First-principles data

Calculations on YNiInSi2 (I-4m2) with PBEsol yield a lowest zone-centre optic mode frequency (negative when imaginary) of 88.72 cm^-1.
Calculations on Ta<sub>2</sub>Ag<sub>3</sub>Pd (No. 6) with PBEsol yield a theoretical bandgap of 0.00 eV.
Calculations on CsPbCO<sub>3</sub>F (No. 187) (+1.5% biaxial strain in the (0001) plane, other dimensions held) with HSE06 yield a nearest-neighbor distance averaged over all atoms of 1.898 Å, a d<sub>min</sub>(C–first shell) of 1.284 Å and a longest center-to-vertex distance in the C coordination polyhedron of 1.284 Å.
Calculations on MgNbCuNi (No. 216) (on the lattice of MgNbIrNi) with LAK yield a magnetization M of 0.00 μB per atom.
Calculations on Ni<sub>4</sub>AuIn<sub>3</sub> (No. 123) with rev-vdW-DF2 (remark: doubtful: it includes the strain energy of another functional's geometry) yield a formation energy of -0.10 eV/atom.
With GFN1-xTB (tight binding), we obtain for Ge<sub>5</sub>C<sub>3</sub> (No. 160) (remark: without LO-TO splitting) a top zone-centre optical mode of 665 cm^-1.
With r²SCAN+D3(BJ), we obtain for VSn<sub>2</sub>S<sub>5</sub>Se (No. 156) a formation energy of -0.68 eV/atom.
Calculations on TaTiVN<sub>3</sub> (No. 143) with PET-OMat-S (machine-learned potential) yield a formation energy of -1.18 eV/atom.
Calculations on Au<sub>2</sub>InSn (No. 160) with PET-OMAD-S (machine-learned potential) yield a lowest zone-centre optic mode frequency (negative when imaginary) of 62.91 cm^-1.
With r2SCAN, we obtain for NiRhF6 (R-3) a magnetization M of 0.38 μB per atom.
With PBEsol+D3(BJ), we obtain for BaMg<sub>6</sub>Al<sub>2</sub> (No. 123) a theoretical bandgap of 0.00 eV.
With r2SCAN, we obtain for ScPtF<sub>6</sub> (No. 2) an average DOS within approximately ±0.2 eV of the Fermi level of 0.532 states/eV per atom.
Calculations on Sn2Te3 (C2/m) with r²SCAN+rVV10 yield a theoretical bandgap of 0.00 eV.
With r²SCAN+D3(BJ), we obtain for W3SnS7Se (P3m1) a lattice parameter a of 3.283 Å, a lattice parameter c of 24.84 Å, a density of 6.974 g/cc and a nearest-neighbor distance averaged over all atoms of 2.458 Å.
With r2SCAN, we obtain for NbMo<sub>2</sub> (No. 63) a formation energy of -0.12 eV/atom.
Calculations on CoPtGe<sub>2</sub>Si<sub>2</sub> (No. 166) (on the lattice of CoNiGe2Si2) with r2SCAN yield a ρ(300 K) of 12.8 μΩ·cm.